Simulation summary

## CaCuPt4 [Cmmm]
revPBE results
V/N: 18.2 Å³/atom